DFT results

At the TASK level, a V_O–N complex near the a-HfO2/1L-WS2 interface (1.1 Å from interface 1 on the amorphous HfO2 side) (remark: one site in one model; the same calculation in HSE06 missed its lab check) shows a transition level above valence band of monolayer WS2 (+1/-1) of 1.59 eV.